Computed values

r2SCAN+rVV10 gives the band of the Si-Cl stretch of Cl bonded to Si (mixed with the skeletal bend at Si bonded to Cl, two O and Si; the lower in wavenumber of 2 such; one mode per cell) at the reacting site after the step O-H* + O-Si(SiCl3)Cl2* → (O)2Si(SiCl3)Cl* + HCl (earlier: Si2Cl6 binds at O-H and loses Cl as HCl; SiCl3 = trichlorosilyl) on amorphous InGaZnO4 with 6.9 OH per nm² (1.2 nm² cell) (remark: such values missed their lab check in r2SCAN+rVV10; one small patch, and a learned potential made the glass; the product may have lower forms) a harmonic wavenumber of 456 cm-1 and a harmonic wavenumber with D in place of H of 459 cm-1. r2SCAN+rVV10 predicts that the band of the Si-N stretch of NH2 bonded to Si (mixed with the motion of the slab's own bonds; 5 modes per cell) at the reacting site before the step N-H* + Hf(NMe2)4 → N-Hf(NMe2)3* + HNMe2 on β-Si3N4(0001) covered with NH2 (6.0 nm⁻²) and NH (6.0 nm⁻²) (1.5 nm² cell) (remark: such values missed their lab check in r2SCAN+rVV10) has a harmonic wavenumber (intensity-weighted mean) of 834 cm-1 and a harmonic wavenumber with D in place of H of 791 cm-1. rev-vdW-DF2 predicts that the band of the Hf-O stretch of OH bonded to Hf (mixed with the motion of the slab's own bonds; the lower in wavenumber of 2 such; one mode per cell) at the reacting site after the step O-H* + O-Hf(OH)3* → (O)2Hf(OH)2* + H2O (earlier: HfCl4 binds at O-H and loses Cl as HCl, then H2O replaces the grafted group's Cl with OH, releasing HCl (three times)) on a-SiO2 terminated by OH at an areal density of 4.1 nm⁻² (1.5 nm² cell) (remark: such values missed their lab check in r2SCAN+rVV10; one small patch, and a learned potential made the glass; the product may have lower forms; less sure, as it couples to atoms that were held) has a harmonic wavenumber of 595 cm-1. PBEsol at r2SCAN's lattice predicts that the (Cl_Te–P_Te) defect complex in zinc telluride (ZnTe) (space group F-43m) (charge 0, Cs symmetry, local vibrational mode: the 3rd highest of 9, mainly a stretch of Zn-P) has a harmonic wavenumber (64-site cell, one k-point) of 313 cm-1. HSE06 at r2SCAN's lattice gives a vacancy of S next to interstitial H in zinc-blende ZnS (space group F-43m) (charge -1, C2v symmetry, local vibrational mode: the highest of 3, an asymmetric Zn-H-Zn stretch) (remark: the cell may be too small; rough, as the stretch pulls hard on its neighbours) a harmonic wavenumber (64-site cell, one k-point) of 1561 cm-1. PBEsol at r2SCAN's lattice gives the (B_Ga–Mn_Ga) defect complex in wurtzite gallium nitride (charge -1, C1 symmetry, local vibrational mode: the 2nd highest of 7) (remark: may lie within the host's longitudinal optical band) a harmonic wavenumber of 740 cm-1. GGA-PBEsol gives the band of the antisymmetric Si-C stretch of CH3 bonded to Si (mixed with the rock of CH3 bonded to Si; 2 modes per cell) at the reacting site before the step Cl* + SiMe3* → SiMe3Cl (earlier: SiMe3Cl dissociates at its bond to Cl) on bare Ir(111) surface (1.0 nm² cell) (remark: such values missed their lab check in r2SCAN+rVV10) a harmonic wavenumber (intensity-weighted mean) of 648 cm-1. RPBE at r2SCAN's lattice predicts that the (C_O–V_O) defect complex in ordered Hf0.5Zr0.5O2 (space group Pc) (polar orthorhombic phase, Hf and Zr in alternate (001) planes, charge +3, at a 3-fold site of O, C1 symmetry, local vibrational mode: the only one, mainly a stretch of O-C) (remark: its lab check passed, but had no case like this) has a harmonic wavenumber of 1007 cm-1. HSE06 at r2SCAN's lattice gives the (B_Mg–Sc_Mg) defect complex in periclase (magnesium oxide) (charge +2, Cs symmetry, local vibrational mode: the 2nd highest of 4) (remark: its lab check passed, but had no case like this) a harmonic wavenumber of 1179 cm-1. GGA-PBEsol predicts that the band of the symmetric Si-C stretch of CH3 bonded to Si (one mode per cell) at the reacting site after the step SiMe3(NMe2) → SiMe3* + NMe2* on adsorbate-free (-111) face of monoclinic-phase ZrO2 (1.3 nm² cell) (remark: such values missed their lab check in r2SCAN+rVV10; the product may have lower forms) has a harmonic wavenumber of 611 cm-1. GGA-PBEsol predicts that the band of the antisymmetric N-C stretch of CH3 bonded to N (one mode per cell) at the reacting site after the step SiMe3(NMe2) → SiMe3* + NMe2* on clean Si(100)-p(2×2) with buckled dimers (1.2 nm² cell) (remark: the product may have lower forms) has a harmonic wavenumber of 1193 cm-1. GGA-PBEsol gives the band of the C-O stretch of O bonded to C and two Mo (the lower in wavenumber of 2 such; one mode per cell) at the reacting site after the step CoCp(CO)2 → Co(C5H5)(CO)* + CO* on bare Mo(110) surface (1.1 nm² cell) (remark: such values missed their lab check in r2SCAN+rVV10; the product may have lower forms) a harmonic wavenumber of 1098 cm-1. PBEsol at r2SCAN's lattice predicts that the (Si_Ga–V_Ga) defect complex in zincblende gallium phosphide (space group F-43m) (charge -2, Cs symmetry, local vibrational mode: the 3rd highest of 4) has a harmonic wavenumber (64-site cell, one k-point) of 419 cm-1. RPBE at r2SCAN's lattice gives Mg on Ga's site next to O on As's site in zinc-blende GaAs (space group F-43m) (charge 0, Cs symmetry, local vibrational mode: the 3rd highest of 4, shared by the defect's Mg and O) a harmonic wavenumber (64-site cell, one k-point) of 323 cm-1. r²SCAN gives the (Si_Ge–Si_Ge) defect complex in hexagonal germanium dioxide (charge 0, C1 symmetry, local vibrational mode: the 5th highest of 16) (remark: its lab check passed, but had no case like this; may lie within the host's longitudinal optical band) a harmonic wavenumber of 1019 cm-1 and a harmonic wavenumber (³⁰Si in place of ²⁸Si at both of the defect's Si) of 1013 cm-1. rev-vdW-DF2 gives the band of the bend of CH bonded to two C and Co (mixed with the C-C stretch of CH bonded to two C and Co; the 4th highest in wavenumber of 6 such; 2 modes per cell) at the reacting site after the step CoCp(CO)2 → Co(C5H5)(CO)* + CO* on bare Rh(111) surface (1.0 nm² cell) (remark: such values missed their lab check in r2SCAN+rVV10; the product may have lower forms) a harmonic wavenumber (intensity-weighted mean) of 990 cm-1.